Task: estimate the r²SCAN+rVV10 on rescaled r²SCAN geometries result for O trapped at a vacancy of N in TaN (P-62m) (remark: not checked against measurements).
Answer: log10 of the vacancy concentration per host atom required to trap 50% of the O at 100 °C -27.9, log10 of the vacancy concentration per host atom required to trap 50% of the O at 400 °C -15.7 and log10 of the vacancy concentration per host atom required to trap 50% of the O at 800 °C -10.1

Task: estimate the RPBE on rescaled r²SCAN geometries result for O trapped at a vacancy of Al in Ti2AlC (P63/mmc) (remark: not checked against measurements).
Answer: log10 of the vacancy concentration per host atom required to trap 50% of the O at 100 °C -8.7, log10 of the vacancy concentration per host atom required to trap 50% of the O at 400 °C -5.2 and log10 of the vacancy concentration per host atom required to trap 50% of the O at 800 °C -3.6